Calculated properties

| compound | case | functional | remark | ⁷¹Ga quadrupolar coupling constant C_Q [MHz] | EFG asymmetry parameter η |
|---|---|---|---|---|---|
| amorphous indium gallium oxide with an atomic In:Ga ratio of 1:5 | Ga atom (bonded to 4 O; 3.70 Å from the defect) at an O vacancy holding two H (charge 0; as two H on metals; the missing O was bonded to 1 In and 2 Ga; nearest metals Ga at 1.6 Å, Ga at 2.1 Å, In at 2.4 Å, Ga at 3.2 Å and Ga at 3.6 Å) | DFT (r2SCAN) | such values missed their lab check; a learned potential made the glass | 8.9 | 0.27 |
| amorphous Ga-Zn oxide (Ga:Zn = 2:1) | Ga atom (bonded to 4 O at 1.82 to 1.99 Å), defect-free, quenched sample 4 | DFT (r2SCAN) | such values missed their lab check; a learned potential made the glass | 25.7 | 0.61 |